amorphous Ga2O3, O atom (neighbours Ga at 1.79 Å (which has 4 O), Ga at 1.84 Å (4 O)), defect-free, quenched sample 6, 1 eV broadening, energy scale calibrated to ZnO's measured peak
functional: LAK with a full core hole on r2SCAN geometries
remark: such values missed their lab check; a learned potential made the glass
oxygen K-edge photoabsorption onset (defined by σ reaching 0.25 Mb): 531.74 eV
centre of gravity of the oxygen K-edge X-ray absorption spectrum over 528–548 eV: 538.18 eV
X-ray absorption peak energy E_p (O K edge, 1st of 2 peaks): 533.7 eV
O K-edge absorption peak energy (2nd of 2 peaks): 540.9 eV

amorphous GaZnO_x (Ga/Zn = 1/5), O atom (neighbours Ga at 1.85 Å (which has 4 O), Zn at 1.91 Å (4 O), Zn at 1.98 Å (4 O), Zn at 2.40 Å (4 O)), non-defective cell, melt-quench realization 5, spectrum broadened by 1 eV, photon energies calibrated using the experimental ZnO peak
functional: LAK with a full core hole on r2SCAN geometries
remark: such values missed their lab check; a learned potential made the glass
oxygen K-edge photoabsorption onset (defined by σ reaching 0.25 Mb): 532.29 eV
centre of gravity of the oxygen K-edge X-ray absorption spectrum over 528–548 eV: 538.79 eV
X-ray absorption peak energy E_p (O K edge, 1st of 4 peaks): 534.1 eV
O K-edge absorption peak energy (2nd of 4 peaks): 538.0 eV
energy position of peak 3 of 4 in the O K-edge absorption spectrum: 541.9 eV
location of the 4th of 4 maxima in the O K-edge absorption cross-section: 546.3 eV

amorphous GaZnO_x (Ga/Zn = 2/1), O atom (neighbours Ga at 1.83 Å (which has 4 O), Ga at 1.85 Å (4 O), Zn at 1.97 Å (4 O); 3.06 Å from the defect) at an O vacancy (charge +2; the missing O was bonded to 3 Ga; nearest metals Ga at 2.7 Å, Ga at 2.7 Å, Ga at 3.3 Å, Zn at 3.3 Å and Ga at 3.3 Å), 1 eV smearing, energy calibration from the experimental ZnO peak position
functional: LAK with a full core hole on r2SCAN geometries
remark: such values missed their lab check; a learned potential made the glass
oxygen K-edge photoabsorption onset (defined by σ reaching 0.25 Mb): 532.62 eV
centre of gravity of the oxygen K-edge X-ray absorption spectrum over 528–548 eV: 538.70 eV
X-ray absorption peak energy E_p (O K edge, 1st of 3 peaks): 534.2 eV
O K-edge absorption peak energy (2nd of 3 peaks): 542.4 eV
energy position of peak 3 of 3 in the O K-edge absorption spectrum: 545.2 eV

amorphous GaZnO_x (Ga/Zn = 1/1), O atom (neighbours Ga at 1.83 Å (which has 4 O), Zn at 1.94 Å (4 O), Zn at 2.02 Å (4 O); 3.4 Å from the defect) at an O vacancy (charge 0; the missing O was bonded to 1 Ga and 3 Zn; nearest metals Ga at 1.6 Å, Zn at 1.8 Å, Zn at 2.5 Å, Zn at 2.7 Å and Ga at 3.6 Å), 1 eV smearing, energy calibration from the experimental ZnO peak position
functional: LAK with a full core hole on r2SCAN geometries
remark: such values missed their lab check; a learned potential made the glass
oxygen K-edge photoabsorption onset (defined by σ reaching 0.25 Mb): 531.68 eV
centre of gravity of the oxygen K-edge X-ray absorption spectrum over 528–548 eV: 538.84 eV
X-ray absorption peak energy E_p (O K edge, 1st of 3 peaks): 534.4 eV
O K-edge absorption peak energy (2nd of 3 peaks): 538.0 eV
energy position of peak 3 of 3 in the O K-edge absorption spectrum: 543.6 eV

amorphous In-Ga-Zn-O (In:Ga:Zn = 3:2:1), O atom (neighbours Ga at 1.92 Å (which has 4 O), In at 2.27 Å (6 O), Zn at 2.28 Å (5 O), In at 2.33 Å (6 O), In at 2.51 Å (6 O)), non-defective cell, melt-quench realization 5, spectrum broadened by 1 eV, photon energies calibrated using the experimental ZnO peak
functional: r2SCAN with half a core hole
remark: such values missed their lab check; a learned potential made the glass
oxygen K-edge photoabsorption onset (defined by σ reaching 0.25 Mb): 531.60 eV
centre of gravity of the oxygen K-edge X-ray absorption spectrum over 528–548 eV: 538.40 eV
X-ray absorption peak energy E_p (O K edge, 1st of 4 peaks): 533.3 eV
O K-edge absorption peak energy (2nd of 4 peaks): 535.5 eV
energy position of peak 3 of 4 in the O K-edge absorption spectrum: 537.7 eV
location of the 4th of 4 maxima in the O K-edge absorption cross-section: 541.7 eV

amorphous In-Ga-Zn oxide (In:Ga:Zn = 1:2:1), O atom (neighbours Ga at 1.90 Å (which has 5 O), Ga at 1.92 Å (4 O), Zn at 2.08 Å (4 O), Zn at 2.31 Å (4 O)), defect-free, quenched sample 8, rearranged to a lower form, 1 eV broadening, energy scale calibrated to ZnO's measured peak
functional: r2SCAN with a full core hole
remark: such values missed their lab check; a learned potential made the glass
oxygen K-edge photoabsorption onset (defined by σ reaching 0.25 Mb): 532.65 eV
centre of gravity of the oxygen K-edge X-ray absorption spectrum over 528–548 eV: 538.26 eV
X-ray absorption peak energy E_p (O K edge, 1st of 2 peaks): 534.6 eV
O K-edge absorption peak energy (2nd of 2 peaks): 537.8 eV

amorphous InGaO_x (In/Ga = 1/5), hydroxyl's O at interstitial H (charge +1)
functional: r2SCAN with half a core hole
remark: such values missed their lab check; a learned potential made the glass; some sites include a lasting rearrangement of the glass
O K-edge onset (σ = 0.25 Mb, 1 eV broadening, calibrated to expt. ZnO peak, avg. of 32 sites): 534.08 eV
minimum O K-edge absorption onset over 32 sites (cross-section threshold 0.25 Mb, 1 eV broadening, calibrated to the measured ZnO peak): 533.27 eV
O K-edge onset (σ = 0.25 Mb, 1 eV broadening, calibrated to expt. ZnO peak, max. of 32 sites): 535.27 eV
1σ(E_onset) for O K-edge absorption over 32 sites: 0.46 eV
arithmetic mean of the oxygen K-edge onsets of the 14 sites whose bonding environment is 2 Ga (defined at 0.25 Mb, 1 eV spectral broadening, energy axis calibrated with the measured ZnO peak): 534.43 eV
mean O K-edge leading-edge position at 0.25 Mb for the 5 sites with 2 In and 1 Ga in the first coordination shell (1 eV broadening, calibrated to the experimental ZnO peak position): 533.79 eV

amorphous In-Ga-Zn oxide (In:Ga:Zn = 2:3:1), O atom (neighbours Ga at 1.92 Å (which has 4 O), Ga at 1.97 Å (5 O), Ga at 1.98 Å (4 O), In at 2.43 Å (6 O)), defect-free, quenched sample 6, 1 eV broadening, energy scale calibrated to ZnO's measured peak
functional: r2SCAN with a full core hole
remark: such values missed their lab check; a learned potential made the glass
oxygen K-edge photoabsorption onset (defined by σ reaching 0.25 Mb): 532.99 eV
centre of gravity of the oxygen K-edge X-ray absorption spectrum over 528–548 eV: 538.63 eV
X-ray absorption peak energy E_p (O K edge, 1st of 2 peaks): 535.0 eV
O K-edge absorption peak energy (2nd of 2 peaks): 538.9 eV

amorphous In-Ga-Zn oxide (In:Ga:Zn = 2:1:1), O atom (of a hydroxyl; neighbours Ga at 1.98 Å (which has 4 O), Zn at 2.26 Å (5 O), In at 2.28 Å (6 O); H at 1.016 Å; 1.02 Å from the defect) at interstitial H (charge +1; as a hydroxyl; nearest metals Ga at 2.3 Å, Zn at 2.5 Å, In at 2.7 Å, Ga at 2.7 Å and Zn at 2.8 Å), 1 eV broadening, energy scale calibrated to ZnO's measured peak
functional: r2SCAN with a full core hole
remark: such values missed their lab check; a learned potential made the glass
oxygen K-edge photoabsorption onset (defined by σ reaching 0.25 Mb): 533.58 eV
centre of gravity of the oxygen K-edge X-ray absorption spectrum over 528–548 eV: 539.45 eV
X-ray absorption peak energy E_p (O K edge, 1st of 3 peaks): 536.7 eV
O K-edge absorption peak energy (2nd of 3 peaks): 538.9 eV
energy position of peak 3 of 3 in the O K-edge absorption spectrum: 545.3 eV